Calculated properties

- otherwise Br-covered Si(001) with a (2×1) reconstruction, reaction SiH2Cl2(g) → SiH2Cl* + Cl* (dissociative adsorption) at the two atoms of one dimer (bare Si and bare Si), slab model with a 2.36 nm² lateral cell: r²SCAN+rVV10 TS distance between the two Si atoms that become bonded 2.76 Å, d(Cl–Si) at the TS (bond formed) 2.21 Å, R(Si-Cl) in the transition-state geometry, bond broken 2.33 Å, lower bound on the magnitude of the imaginary frequency at the transition state 96 cm^-1
- amorphous ternary oxide containing indium and zinc in a mole ratio of 5 to 1, In atom (bonded to 5 O; 2.82 Å from the defect) at an O vacancy (charge +2; the missing O was bonded to 4 In; nearest metals In at 2.1 Å, In at 2.2 Å, In at 2.4 Å, In at 2.8 Å and In at 3.6 Å): HSE06 on r²SCAN geometries (remark: such values missed their lab check, which had only other elements; a learned potential made the glass; the sign means little, as η is near 1) C_Q (e²qQ/h) of ¹¹⁵In 87 MHz
- alpha-quartz silicon dioxide, sulfur atom occupying an oxygen lattice site (S_O): DD-RSH-CAM (remark: the host's gap may be too wide) trap level E_t − E_v (0/+) 3.49 eV, trap depth E_c − E_t (0/+) 7.43 eV
- CoSi2, open step along [11-2] on the (111) surface, fluorite structure, unreconstructed, terrace ending in a whole Si-Co-Si layer, one layer high, from the vicinal (375) surface with terraces 9.4 Å wide, second lowest-energy edge termination in PBEsol at midway chemical potentials, whose least coordinated atom is Si with 5 neighbours, stoichiometric, for the Si atom with 8 neighbours within 2.76 Å: GGA-PBEsol atomic shift from the bulk-truncated position perpendicular to the vicinal plane (positive toward the vacuum) 0.06 Å, average change from bulk in the lengths of bonds to neighboring atoms 0.6 %
- gas-phase dissociative electron attachment e⁻ + InMe(iPr) → InMe + iPr⁻: CCSD(T)//ωB97X-D3(BJ) (remark: not checked against measurements) thermochemical onset at 0 K 0.94 eV
- all-amorphous Al₂O₃-on-SiO₂ stack, Al atom (bonded to 4 O at 1.70 to 1.85 Å; 2.9 Å from the defect's centre; 3.1 Å into the amorphous Al2O3 from the interface) at an O vacancy with added H (charge +3; 1.9 Å into the amorphous Al2O3 from the interface) in a stack: r²SCAN ΔSCF on HSE06 geometries (remark: atoms' shifts narrowly missed their lab check; one small model of the interface; includes a wider rearrangement of the stack; atoms move off their sites; the passivant doesn't stay bonded at the defect; the frozen core made Al's shifts 12% off in test molecules) XPS binding-energy shift of Al 2p from the same atom's defect-free value 1.59 eV
- polar o-Hf₀.₅Zr₀.₅O₂ with 6.25% of the cations replaced by Co and 3.12% of the O sites left vacant as compensation, fully relaxed Hf₁₅Zr₁₅Co₂O₆₂ supercell, one special quasi-random structure: r²SCAN+rVV10 ECN of O 3.4, mean bond length around O 2.128 Å
- substitutional Ni at a top-layer Al site of the Al-terminated Al₃Ta(110) surface: r²SCAN+rVV10 on rescaled rev-vdW-DF2 geometries (remark: the same calculation in rev-vdW-DF2 missed its lab check on pure metals) energy change on replacing one Al with Ni (solid Al and ferromagnetic solid Ni reservoirs) 0.69 eV, impurity segregation energy, E(this site) − E(same site type 5.3 Å deep) 0.28 eV
- F on O's site in amorphous In2O3, at an O site originally bonded to In at 2.12 Å, In at 2.13 Å, In at 2.26 Å, In at 2.36 Å, Fermi level at the conduction band minimum, against ½F2 and ½O2: r²SCAN (remark: a learned potential made the glass; not checked against measurements; one site in one model; in a larger cell the conduction band may take its electrons) charged-state formation energy (q = -1) 2.42 eV
- cubic molybdenum (Mo) (Im-3m, cubic), self-supporting film (orientation (100), thickness 0.63 nm), 4 atomic planes, ordered array of 10.1 N adatoms per nm² on the upper surface: PBEsol on rescaled r²SCAN geometries (remark: functionals differ widely on its moments) DOS(E_F) normalised by the number of atoms in the conductor 1.49 states/(eV atom)
- hydroxylated monoclinic HfO2(-111), with 2.3 terminal OH and 2.3 bridging OH per nm², surface Hf atom (bonded to 6 O, and to O of the adsorbate; 1.9 Å below the adsorbate-free surface's top heavy atom) beside the adsorbed product of the step O-Hf(C5H5)(NMe2)2* + O3 → O-Hf(C5H5)(NMe2)(NMeCH2-OOOH)* (earlier: HfCp(NMe2)3 binds at O-H and loses NMe2 as HNMe2), coverage 0.76 per nm²: PBEsol ΔSCF on r²SCAN+rVV10 geometries (remark: its lab check passed, but had no case like this; its calibration, in a metal, may not carry over; the product may have lower forms; less sure for a transition metal in a compound) E_B(Hf 4f7/2) (adsorbate-free surface E_vac = 0, calibrated to one experimental line) 21.05 eV
- O at the Rh(111)/TaN(0001) coincidence interface with N-terminated WC-type TaN, 1 solute per 1.00 nm², 16:13 surface unit cell match, twist angle 13.9°, TaN strain 1.5% and 1.5%: RPBE (remark: not checked against measurements; an idealized interface, with no sites tried inside the TaN) min E_seg vs. interstitial solute in bulk Rh (E_seg < 0: segregation favored) -1.41 eV
- amorphous In-Ga-Zn oxide (In:Ga:Zn = 2:1:2), Zn atom (bonded to 4 O at 1.92 to 2.06 Å), defect-free, quenched sample 4: LAK on r²SCAN geometries (remark: such values missed their lab check; a learned potential made the glass; the sign means little, as η is near 1) C_Q (e²qQ/h) of ⁶⁷Zn 12.2 MHz
- gas-phase reaction Hf(OMe)4(SMe2) → Hf(OMe)4 + Me2S: PBE0-D3(BJ) (remark: not checked against measurements) bond dissociation enthalpy (BDE) at 298 K 40.3 kJ/mol, reaction entropy at a temperature of 298 K and a pressure of 1 bar 148 J/(mol K)
- isolated neutral Li–I atom pair, lowest-energy electronic solution found, head-on encounter, energy as E_CM: scalar-relativistic Hartree-Fock (remark: not checked against measurements) distance of closest approach at 1 eV 1.700 Å, distance of closest approach at 3 eV 1.596 Å, distance of closest approach at 10 eV 1.377 Å, distance of closest approach at 30 eV 1.085 Å, distance of closest approach at 100 eV 0.778 Å, distance of closest approach at 300 eV 0.550 Å
- elementary step Al(C₂H₅)₂* + CuI* → Al(C₂H₅)₂I* + Cu* on Al-terminated θ-CuAl₂(001): harmonic transition-state theory on optB88-vdW//rev-vdW-DF2 (remark: the same calculation in rev-vdW-DF2 missed its lab check on barriers) log10 of the forward rate constant in s⁻¹ at 200 °C, per site at unit coverages 5.8, log10 of the forward rate constant in s⁻¹ at 300 °C, per site at unit coverages 6.9, log10 of the forward rate constant in s⁻¹ at 400 °C, per site at unit coverages 7.6
- Ag at the Cu(111)/TaN(0001) coincidence interface with N-terminated WC-type TaN, 1 solute per 0.66 nm², 4:3 surface unit cell match, twist angle 30°, TaN strain -0.6% and -0.6%: RPBE (remark: the same calculation in r2SCAN missed its lab check; an idealized interface, with no sites tried inside the TaN; the fracture surfaces are metastable) ΔW_sep per solute atom (Rice-Wang), solute on the TaN fracture surface, negative for embrittlement -0.24 eV
- InGaZnO4 (P2/m), Sn on In's site, Ga and Zn ordered in rows, charge +1, on the In site with 6 O at 2.17 to 2.23 Å, atom: O with 1 Zn at 2.02 Å, 1 Sn at 2.08 Å and 2 In at 2.20 to 2.21 Å, 2.1 Å from the defect: r²SCAN ground-state Bader charge of O -1.28 e, O Bader charge variation ΔQ with respect to the perfect lattice 0.00 e
- clean Ru(0001), reaction [CH3S]* + Hf(NMe2)4 → NMe2* + [CH3S]Hf(NMe2)3 (Hf(NMe2)4 = tetrakis(dimethylamido)hafnium) at a full inhibitor layer of methanethiol (bound by MeSH → CH3S* + ½ H2; 6.3 per nm²), 1.57 nm² of surface per supercell: rev-vdW-DF2//r²SCAN+rVV10 (remark: not checked against measurements) transition-state energy referenced to the reactants at infinite separation 2.01 eV, reaction barrier from the adsorbed state 2.59 eV, ΔE_r for forming the adsorbed products from the non-interacting reactants 1.70 eV, reaction energy from the separated reactants to the separated products 2.17 eV
- scandium trialuminide (Al₃Sc), (332)-oriented surface, L12 structure, unreconstructed, vicinal to (111), lowest-energy edge termination in PBEsol at midway chemical potentials, whose least coordinated atom is Al with 7 neighbours, with 0.33 fewer Sc atoms per period than the crystal and its terraces would have: r²SCAN+rVV10 on rescaled PBEsol geometries (remark: not checked against measurements) WF 4.29 eV
- the aqueous cleavage of the Si-H bond of Si-H at a corner of a ten-atom cage cut from silicon and capped with H, as on a (111) face (a cluster model of silicon) by water, 3 further explicit waters, in pure water, associative path: ωB97M-V/SMD//B3LYP-D4 (remark: this method missed its lab check; in ωB97M-V/SMD it lies below a neighboring minimum, so is no barrier from that side) relative Gibbs free energy of TS1 (Si-O bond forming and 2 H transfers, 25 °C, separated reactants set to zero) 114.3 kJ/mol
- amorphous mixed oxide of indium, gallium and zinc in the atomic proportions 3:1:2, O atom (bonded to 1 In and 2 Zn; 3.05 Å from the defect) at an O vacancy holding two H (charge 0; as two H on metals; the missing O was bonded to 1 In, 1 Ga and 2 Zn; nearest metals Zn at 1.9 Å, Ga at 1.9 Å, Zn at 2.2 Å, In at 2.8 Å and Ga at 3.4 Å): LAK on r²SCAN geometries (remark: such values missed their lab check; a learned potential made the glass) electric quadrupole coupling constant C_Q of the O-17 nucleus 4.04 MHz
- gas-phase ion-pair formation e⁻ + SnCl4(PMe3) → SnCl3(PMe3)⁺ + Cl⁻ + e⁻: ωB97M-V//ωB97X-D3(BJ) (remark: not checked against measurements) thermochemical onset at 0 K 6.05 eV
- a free-standing (111) film of 5 cation layers cut from cubic (fluorite, Fm-3m) CeO2, with 7 H2O taken up on each face per 51 Å² cell: r²SCAN+rVV10 (remark: not checked against measurements) Δd_1,2/d_bulk (cation layers counted from the surface, average of both surfaces) 0.2 %, Δd_2,3/d_bulk (cation layers counted from the surface, average of both surfaces) 0.1 %